Calculated properties

DFT-r2SCAN gives orthorhombic Mg$_{4}$Rh (No. 55) an average volume of magnesium atoms by Bader partitioning of 10.0 Å³ and an average volume of rhodium atoms by Bader partitioning of 60.4 Å³.
r²SCAN+rVV10 predicts that RbLiU2Se5 (I4/mcm) has an electron effective mass m* of 3.80 m₀.
DFT-r2SCAN gives orthorhombic HfCoB$_{3}$ (No. 63) a bulk modulus B of 268 GPa.
r²SCAN+rVV10 gives LiSr2InBr6 (R3) an average volume of lithium atoms by Bader partitioning of 4.1 Å³, an average volume of strontium atoms by Bader partitioning of 19.8 Å³, an average volume of indium atoms by Bader partitioning of 31.3 Å³ and an average volume of bromine atoms by Bader partitioning of 43.1 Å³.